PBEsol gives AlCaZn2 (space group R-3m, no. 166) (in the CaCu2Al lattice) an ab-plane ρ × λ of 9.730 10⁻¹⁶ Ω m² and a ρ × λ parallel to the c axis of 14.46 10⁻¹⁶ Ω m².
LDA predicts that Ta (space group Im-3m) (-1% biaxial strain in the (111) plane) has an ab-plane ρ × λ of 4.153 10⁻¹⁶ Ω m², a ρ × λ parallel to the c axis of 4.080 10⁻¹⁶ Ω m², an energy relative to the unstrained structure of 2.755 meV atom⁻¹ and an average of the two in-plane principal stresses (tension taken as positive) of -2.925 GPa.
PBEsol predicts that Ca4InZn (space group P4/mmm, no. 123) has an ab-plane ρ × λ of 16.33 10⁻¹⁶ Ω m², a ρ × λ parallel to the c axis of 14.79 10⁻¹⁶ Ω m², a ν (Hill average) of 0.234, a polycrystalline longitudinal elastic wave velocity vl of 4.028 km/s, a speed of sound (shear waves, polycrystal) of 2.374 km/s and a Debye characteristic temperature from elastic data of 250.8 K.
PBEsol gives VSn (space group I4/mmm) an ab-plane ρ × λ of 10.44 10⁻¹⁶ Ω m² and a ρ × λ parallel to the c axis of 56.61 10⁻¹⁶ Ω m².
r²SCAN gives GaGeMg2 (space group R3m, no. 160) an ab-plane ρ × λ of 21.71 10⁻¹⁶ Ω m² and a ρ × λ parallel to the c axis of 7.186 10⁻¹⁶ Ω m².
r²SCAN gives SnTi2Zn (space group I4/mmm, no. 139) an ab-plane ρ × λ of 10.85 10⁻¹⁶ Ω m² and a ρ × λ parallel to the c axis of 13.72 10⁻¹⁶ Ω m².
PBEsol gives Au2Pd3In (space group P-6m2) an ab-plane ρ × λ of 6.586 10⁻¹⁶ Ω m², a ρ × λ parallel to the c axis of 13.77 10⁻¹⁶ Ω m², a ν (Hill average) of 0.423, a polycrystalline longitudinal elastic wave velocity vl of 3.592 km/s, a speed of sound (shear waves, polycrystal) of 1.313 km/s and a Debye characteristic temperature from elastic data of 174.0 K.
PBEsol predicts that InLa2OZr (space group P4/mmm, no. 123) has an ab-plane ρ × λ of 18.46 10⁻¹⁶ Ω m², a ρ × λ parallel to the c axis of 11.53 10⁻¹⁶ Ω m², a ν (Hill average) of 0.320, a polycrystalline longitudinal elastic wave velocity vl of 4.232 km/s, a speed of sound (shear waves, polycrystal) of 2.178 km/s and a Debye characteristic temperature from elastic data of 256.0 K.
PBEsol predicts that CaPPt3 (space group I4mm, no. 107) has an ab-plane ρ × λ of 17.82 10⁻¹⁶ Ω m², a ρ × λ parallel to the c axis of 9.484 10⁻¹⁶ Ω m², a ν (Hill average) of 0.340, a polycrystalline longitudinal elastic wave velocity vl of 4.382 km/s, a speed of sound (shear waves, polycrystal) of 2.158 km/s and a Debye characteristic temperature from elastic data of 280.0 K.
r²SCAN gives Rh2ZnAl (space group P4/mmm) an ab-plane ρ × λ of 11.22 10⁻¹⁶ Ω m² and a ρ × λ parallel to the c axis of 12.80 10⁻¹⁶ Ω m².
PBEsol predicts that Ba2LiCu (space group P4/mmm) has an ab-plane ρ × λ of 14.86 10⁻¹⁶ Ω m², a ρ × λ parallel to the c axis of 23.77 10⁻¹⁶ Ω m², a ν (Hill average) of 0.256, a polycrystalline longitudinal elastic wave velocity vl of 2.568 km/s, a speed of sound (shear waves, polycrystal) of 1.472 km/s and a Debye characteristic temperature from elastic data of 150.8 K.
PBEsol gives LaNiRuSi2 (space group I-4m2, no. 119) an ab-plane ρ × λ of 19.15 10⁻¹⁶ Ω m², a ρ × λ parallel to the c axis of 10.39 10⁻¹⁶ Ω m², a ν (Hill average) of 0.252, a polycrystalline longitudinal elastic wave velocity vl of 5.815 km/s, a speed of sound (shear waves, polycrystal) of 3.349 km/s and a Debye characteristic temperature from elastic data of 434.2 K.
PBEsol predicts that GeNi2Zn2 (space group P-3m1, no. 164) has an ab-plane ρ × λ of 7.915 10⁻¹⁶ Ω m², a ρ × λ parallel to the c axis of 12.34 10⁻¹⁶ Ω m², a ν (Hill average) of 0.315, a polycrystalline longitudinal elastic wave velocity vl of 5.247 km/s, a speed of sound (shear waves, polycrystal) of 2.726 km/s and a Debye characteristic temperature from elastic data of 383.2 K.
PBEsol predicts that RuPt (space group P-6m2) has an ab-plane ρ × λ of 5.156 10⁻¹⁶ Ω m² and a ρ × λ parallel to the c axis of 4.978 10⁻¹⁶ Ω m².
r²SCAN predicts that Hf2O (space group P-3m1, no. 164) has an ab-plane ρ × λ of 23.55 10⁻¹⁶ Ω m² and a ρ × λ parallel to the c axis of 13.44 10⁻¹⁶ Ω m².
r²SCAN+rVV10 predicts that ZrCdCu (space group P-6m2) has an ab-plane ρ × λ of 31.24 10⁻¹⁶ Ω m² and a ρ × λ parallel to the c axis of 5.869 10⁻¹⁶ Ω m².
PBEsol predicts that Cd2Ru (space group I4/mcm, no. 140) has an ab-plane ρ × λ of 12.34 10⁻¹⁶ Ω m² and a ρ × λ parallel to the c axis of 6.304 10⁻¹⁶ Ω m².
PBEsol predicts that TiNiP (space group P63/mmc) has an ab-plane ρ × λ of 12.47 10⁻¹⁶ Ω m², a ρ × λ parallel to the c axis of 7.311 10⁻¹⁶ Ω m², a ν (Hill average) of 0.304, a polycrystalline longitudinal elastic wave velocity vl of 7.043 km/s, a speed of sound (shear waves, polycrystal) of 3.738 km/s and a Debye characteristic temperature from elastic data of 531.1 K.
PBEsol predicts that AlHf2 (space group P63/mmc, no. 194) has an ab-plane ρ × λ of 12.99 10⁻¹⁶ Ω m², a ρ × λ parallel to the c axis of 10.40 10⁻¹⁶ Ω m², a ν (Hill average) of 0.272, a polycrystalline longitudinal elastic wave velocity vl of 4.309 km/s, a speed of sound (shear waves, polycrystal) of 2.412 km/s and a Debye characteristic temperature from elastic data of 298.0 K.
r²SCAN predicts that AgCuScY (space group P4mm, no. 99) (in the YScAuAg lattice) has an ab-plane ρ × λ of 12.02 10⁻¹⁶ Ω m² and a ρ × λ parallel to the c axis of 17.70 10⁻¹⁶ Ω m².
PBEsol predicts that AgBaCdGe2 (space group I-4m2, no. 119) has an ab-plane ρ × λ of 20.58 10⁻¹⁶ Ω m², a ρ × λ parallel to the c axis of 19.47 10⁻¹⁶ Ω m², a ν (Hill average) of 0.253, a polycrystalline longitudinal elastic wave velocity vl of 3.865 km/s, a speed of sound (shear waves, polycrystal) of 2.222 km/s and a Debye characteristic temperature from elastic data of 258.2 K.
r²SCAN predicts that AuHfZnZr (space group P4mm, no. 99) has an ab-plane ρ × λ of 12.33 10⁻¹⁶ Ω m² and a ρ × λ parallel to the c axis of 19.04 10⁻¹⁶ Ω m².
PBEsol predicts that AlCaLa2O (space group P4/mmm, no. 123) has an ab-plane ρ × λ of 20.38 10⁻¹⁶ Ω m², a ρ × λ parallel to the c axis of 30.49 10⁻¹⁶ Ω m², a ν (Hill average) of 0.246, a polycrystalline longitudinal elastic wave velocity vl of 4.912 km/s, a speed of sound (shear waves, polycrystal) of 2.853 km/s and a Debye characteristic temperature from elastic data of 328.2 K.
PBEsol predicts that Lu2Mg (space group P63/mmc, no. 194) has an ab-plane ρ × λ of 20.06 10⁻¹⁶ Ω m², a ρ × λ parallel to the c axis of 20.79 10⁻¹⁶ Ω m², a ν (Hill average) of 0.250, a polycrystalline longitudinal elastic wave velocity vl of 3.218 km/s, a speed of sound (shear waves, polycrystal) of 1.857 km/s and a Debye characteristic temperature from elastic data of 207.0 K.
PBEsol gives Hf4PZn (space group I422, no. 97) an ab-plane ρ × λ of 14.41 10⁻¹⁶ Ω m², a ρ × λ parallel to the c axis of 12.34 10⁻¹⁶ Ω m², a ν (Hill average) of 0.269, a polycrystalline longitudinal elastic wave velocity vl of 4.410 km/s, a speed of sound (shear waves, polycrystal) of 2.480 km/s and a Debye characteristic temperature from elastic data of 313.5 K.
PBEsol gives Ti3Ru2Cu (space group P4/mmm) an ab-plane ρ × λ of 10.49 10⁻¹⁶ Ω m², a ρ × λ parallel to the c axis of 17.53 10⁻¹⁶ Ω m², a ν (Hill average) of 0.313, a polycrystalline longitudinal elastic wave velocity vl of 6.187 km/s, a speed of sound (shear waves, polycrystal) of 3.227 km/s and a Debye characteristic temperature from elastic data of 445.1 K.
r²SCAN predicts that Cu2MoRh (space group P4/mmm, no. 123) has an ab-plane ρ × λ of 5.684 10⁻¹⁶ Ω m² and a ρ × λ parallel to the c axis of 10.01 10⁻¹⁶ Ω m².
PBEsol predicts that Cu2SbSn (space group R3m, no. 160) has an ab-plane ρ × λ of 9.559 10⁻¹⁶ Ω m² and a ρ × λ parallel to the c axis of 8.335 10⁻¹⁶ Ω m².
PBEsol gives Ir3MgV2 (space group P4/mmm, no. 123) an ab-plane ρ × λ of 6.375 10⁻¹⁶ Ω m², a ρ × λ parallel to the c axis of 11.59 10⁻¹⁶ Ω m², a ν (Hill average) of 0.285, a polycrystalline longitudinal elastic wave velocity vl of 5.101 km/s, a speed of sound (shear waves, polycrystal) of 2.796 km/s and a Debye characteristic temperature from elastic data of 385.1 K.
r²SCAN gives CuSnY2 (space group P4/mmm, no. 123) an ab-plane ρ × λ of 14.98 10⁻¹⁶ Ω m² and a ρ × λ parallel to the c axis of 16.69 10⁻¹⁶ Ω m².
PBEsol gives La2Rh3Al (space group R-3m) an ab-plane ρ × λ of 21.02 10⁻¹⁶ Ω m², a ρ × λ parallel to the c axis of 16.71 10⁻¹⁶ Ω m², a ν (Hill average) of 0.341, a polycrystalline longitudinal elastic wave velocity vl of 4.493 km/s, a speed of sound (shear waves, polycrystal) of 2.208 km/s and a Debye characteristic temperature from elastic data of 278.8 K.
PBEsol gives InPdTiZr (space group P4mm, no. 99) an ab-plane ρ × λ of 10.36 10⁻¹⁶ Ω m², a ρ × λ parallel to the c axis of 14.46 10⁻¹⁶ Ω m², a ν (Hill average) of 0.336, a polycrystalline longitudinal elastic wave velocity vl of 4.708 km/s, a speed of sound (shear waves, polycrystal) of 2.343 km/s and a Debye characteristic temperature from elastic data of 298.1 K.